First-principles data

| Compound | Case | Method | TS bond length of the new H-C bond [Å] | TS bond length of the new Sn-O bond [Å] | TS bond length of the scissile O-H bond [Å] | TS bond length of the scissile Sn-C bond [Å] | Lower bound on the imaginary frequency of the transition state [cm⁻¹] |
|---|---|---|---|---|---|---|---|
| SiO2(101) (α-cristobalite, 4.9 single silanols/nm²) | reaction O-SnMe3* + H2O → O-SnMe2(OH)* + CH4 (co-reactant's ligand exchange; following O-H* + SnMe4 → O-SnMe3* + CH4; the grafted Sn is bonded to one O of the surface), computational cell spanning 1.63 nm^2 | r²SCAN+rVV10 | 1.48 | 2.18 | 1.17 | 2.48 | 1160 |